DFT results

At the rev-vdW-DF2 level, CuCp adsorbed on Al/Cu-terminated η2-CuAl(001) (axes b < c < a) (remark: this method missed its lab check) shows an E_form (ref. Cu(s), CH4(g), H2(g)) of 5.27 eV. According to RPBE//rev-vdW-DF2, CH3O adsorbed on Rh(111) precovered with 2.5 Me-amd per nm² (1.57 nm² cell, Me-amd: N,N'-dimethylacetamidinate) (remark: the same calculation in rev-vdW-DF2 missed its lab check on clean surfaces) has a formation energy relative to CH4(g), H2O(g) and H2(g) of 2.01 eV. According to HISS, B interstitial near the SiO2/Si3N4 interface (1.1 Å into the amorphous Si3N4 from interface 2, bonded to 1 N + 2 O at charge +3, bonded to 1 N + 1 O + 1 Si at charge -1, Fermi level at the VBM of amorphous Si3N4, against α-rhombohedral B) (remark: one site in one model; includes a wider rearrangement of the stack; its rebonding leaves an atom further out short of a bond; the defect moves or rebonds away from this site; not checked against measurements) has a defect formation energy in charge state +2 of -1.09 eV. At the rev-vdW-DF2 level, CH2CH2I on the (111) surface of iridium precovered with 4.8 iodine atoms per nm² (surface cell area 1.03 nm²) (remark: this method missed its lab check on clean surfaces) shows a formation energy relative to CH4(g), HI(g) and H2(g) of 1.16 eV and a ΔE_ads relative to the clean surface (positive = weaker adsorption) of 0.75 eV.